DFT results

Mg2WRh3 (space group P4/mmm, No. 123), Ru atom occupying a Rh lattice site (Ru_Rh) (next to 8 Mg and 4 Rh), 1 out of 12 by rev-vdW-DF2 (remark: doubtful: it includes the strain energy of another functional's geometry) → energy of substitution 0.72 eV
ZrIrSn (space group P-62c, No. 190), Mn atom occupying an Ir lattice site (Mn_Ir) (10-fold site), 1 out of 12 by vdW-DF-cx (remark: doubtful: it includes the strain energy of another functional's geometry) → energy of substitution 1.83 eV
Sc2SbTe (space group R-3m, No. 166), Zr atom occupying a Sc lattice site (Zr_Sc), 1 out of 14 by r²SCAN → energy of substitution 1.13 eV
Pd3In7 (space group Im-3m, No. 229), Au atom occupying a Pd lattice site (Au_Pd), 1 out of 12 by r2SCAN+rVV10 (remark: doubtful) → energy of substitution 0.74 eV
M-type LuTaO4 (space group C2/c, No. 15), In atom occupying a Lu lattice site (In_Lu), 1 out of 4 by GGA-PBEsol → energy of substitution 5.82 eV
Hf6PdAs2 (space group P31m, No. 157), Y atom occupying a Hf lattice site (Y_Hf) (4-fold site), 1 out of 18 by SOGGA → energy of substitution 0.62 eV
Ba2RuInO6 (space group Fm-3m, No. 225), Cl atom occupying an O lattice site (Cl_O), 1 out of 18 by vdW-DF2 (remark: not the ground state; doubtful: it includes the strain energy of another functional's geometry) → energy of substitution 2.06 eV
KMgTlSiTe4 (space group I222, No. 23), Ag atom occupying a Mg lattice site (Ag_Mg), 1 out of 4 by r2SCAN+D3(BJ) → energy of substitution 2.56 eV
osbornite (TiN), Li atom occupying a Ti lattice site (Li_Ti), 1 out of 16 by HSE → energy of substitution 1.31 eV
half-Heusler TaCoSn (space group F-43m, No. 216), Pb atom occupying a Sn lattice site (Pb_Sn), 1 out of 8 by SevenNet-0 (machine-learned potential) → energy of substitution 1.24 eV
Ba2GaNbO6 (space group P4/mmm, No. 123), F atom occupying an O lattice site (F_O) (next to 1 Ga and 1 Nb), 1 out of 24 by SevenNet-l3i5 (machine-learned potential) → energy of substitution -1.23 eV
ZrPd6In (space group P4/mmm, No. 123), Nb atom occupying a Zr lattice site (Nb_Zr), 1 out of 4 by r2SCAN-L (remark: doubtful: it includes the strain energy of another functional's geometry) → energy of substitution 1.45 eV
Cs2ScTlI6 (space group R-3, No. 148), Br atom occupying an I lattice site (Br_I), 1 out of 18 by WC (remark: doubtful: it includes the strain energy of another functional's geometry) → energy of substitution -0.56 eV
Cs2NaBiCl6 (space group Fm-3m, No. 225), I atom occupying a Cl lattice site (I_Cl), 1 out of 18 by SevenNet-0 (machine-learned potential) → energy of substitution 0.98 eV
Ga7AlP6As2 (space group Cmm2, No. 35), Si atom occupying an As lattice site (Si_As), 1 out of 4 by r²SCAN → energy of substitution 1.68 eV
L12 Pt3Sn, Ge atom occupying a Pt lattice site (Ge_Pt), 1 out of 24 by HSE → energy of substitution 1.75 eV
SrFeCr2O8 (space group P-3), Cl substituting for O (1-fold site), 1 in 24 by r²SCAN → energy of substitution 0.86 eV
Ta2NbW4 (space group Cm, No. 8), Hf atom occupying a Ta lattice site (Hf_Ta) (8-fold site), 1 out of 8 by vdW-DF-cx (remark: doubtful: it includes the strain energy of another functional's geometry) → energy of substitution 0.62 eV
Rb2CrH5 (space group P4/mmm), Ni substituting for Cr, 1 in 4 by HSE (remark: not the ground state) → energy of substitution -0.13 eV
Nb4InC2P (space group P-6m2, No. 187), S atom occupying a P lattice site (S_P), 1 out of 4 by r²SCAN → energy of substitution -0.23 eV
RbSr2BiO5 (space group Immm, No. 71), S atom occupying an O lattice site (S_O) (6-fold site), 1 out of 20 by r2SCAN+D3(BJ)-ATM (remark: doubtful: it includes the strain energy of another functional's geometry) → energy of substitution 3.88 eV
BaYMn4P4 (space group P4/mmm, No. 123), Sb atom occupying a P lattice site (Sb_P) (4-fold site), 1 out of 16 by r2SCAN+rVV10 → energy of substitution 1.61 eV
Ga3AlSb4 (space group C2221), Sn substituting for Sb (next to 4 Ga), 1 in 16 by HSE (remark: doubtful) → energy of substitution 1.09 eV
SnSi2Ge3 (space group P-4m2, No. 115), Sb atom occupying a Ge lattice site (Sb_Ge) (site 2 of 4), 1 out of 12 by SevenNet-l3i5 (machine-learned potential) → energy of substitution 0.58 eV
KSrRhH6 (space group F-43m), Ir substituting for Rh, 1 in 8 by HSE (remark: doubtful: it includes the strain energy of another functional's geometry) → energy of substitution -0.40 eV
Ba2La2ZnW2O12 (space group R-3, No. 148), Ta atom occupying a W lattice site (Ta_W), 1 out of 4 by HSE (remark: doubtful: it includes the strain energy of another functional's geometry) → energy of substitution 0.32 eV
C15 Laves phase TaV2, Cd atom occupying a vanadium lattice site (Cd_V), 1 out of 16 by r2SCAN+rVV10+SOC → energy of substitution 1.17 eV
CrPd2Au (space group P4/mmm, No. 123), Mo atom occupying a Cr lattice site (Mo_Cr), 1 out of 8 by MACE-MPA-0 (machine-learned potential) → energy of substitution 0.69 eV
InGa5AlAs7 (space group Cm), S substituting for As (site 7 of 7), 1 in 21 by GGA-PBEsol (remark: doubtful) → energy of substitution 0.26 eV
Nb5Ir7 (space group Pmm2, No. 25), Cu atom occupying an Ir lattice site (Cu_Ir) (site 5 of 5), 1 out of 14 by MACE-MPA-0 (machine-learned potential) → energy of substitution 0.95 eV
Ba2SrSn2Sb4 (space group C2/m, No. 12), Si atom occupying a Sb lattice site (Si_Sb) (7-fold site), 1 out of 16 by GGA-PBEsol → energy of substitution 0.67 eV
A15 Nb3Au, Y atom occupying a Nb lattice site (Y_Nb), 1 out of 24 by PET-MAD-S 1.6 (machine-learned potential) → energy of substitution 0.21 eV